Calculated properties

crystal & symmetry & method & remark & E_f [eV atom⁻¹] & expt. \\
\hline
O₄SiTi & I4̄, No. 82 & DFT-PBEsol & - & -2.96 & - \\
Mg₃S₄Se₂Zn₃ & Cm, No. 8 & WC & doubtful: it relaxed to a cell whose proportions differ from the given one's by over 8% & -1.07 & - \\
CsInSeTe & Fmmm, No. 69 & DFT-PBEsol & - & -0.89 & - \\
Al₃Cd & P6̄m2, No. 187 & PET-MAD-S 1.6 (machine-learned potential) & - & 0.10 & - \\
GeBi2Te4 & R-3m & PET-MAD-S 1.6 (machine-learned potential) & doubtful: it includes the strain energy of another functional's geometry & 0.01 & formation enthalpy -114 kJ/mol \\
CSi₁₁ & P3m1, No. 156 & MACE-MPA-0 (machine-learned potential) & - & 0.15 & - \\
NaNiSe₂ & C2/c, No. 15 & LAK & doubtful: it includes the strain energy of another functional's geometry & -0.48 & - \\
Al₃Ni₃YZr₂ & Ima2, No. 46 & DFT-r2SCAN & doubtful: it includes the strain energy of another functional's geometry & -0.67 & - \\
S₃Sb₄Te₃ & C2/m, No. 12 & r2SCAN+D4 & doubtful: it includes the strain energy of another functional's geometry & -0.17 & - \\
Co₃Fe₂Ni₃ & Pmmm, No. 47 & DFT-PBEsol & - & -0.04 & - \\
I₂NaTl & P4/mmm, No. 123 & DFT-PBE & - & -0.97 & - \\
Li2TaVO6 & P4/m & DFT-PBE & - & -2.38 & - \\